Crystal	Symmetry	Theory	Remark	Result
Ba2HgMoO6	I4/m	hybrid DFT (HSE06)	-	density 7.438 g/cm³; mean distance to the nearest neighbour 2.117 Å; lattice constant a 5.901 Å; lattice constant c 8.555 Å; mean distance from the Hg site to its 6 nearest neighbours 2.347 Å
YCuZnGa2	I4mm	PET-OMat-S (machine-learned potential)	-	bulk modulus 81 GPa
AgCuBi	I4/mmm	PBEsol+D3(BJ)	-	volume 19 Å³/atom
In3GaO	Pm-3m	DFT (r2SCAN)	without LO-TO splitting	highest zone-center phonon frequency 143 cm-1